First-principles data

* clean Si(111)-2×2 with adatoms, band of the symmetric Si-H stretch of SiH3 bonded to Si (one mode per cell) at the reacting site after the step Si2H6(g) → Si2H5* + H* (at an adatom and the nearest rest atom (bare Si and bare Si)), 1.5 nm² cell: r2SCAN+rVV10 (remark: the product may have lower forms) average length of the bonds undergoing the stretching vibration 1.487 Å, longitudinal Cartesian force constant between the bonded atoms 16.4 eV/Å²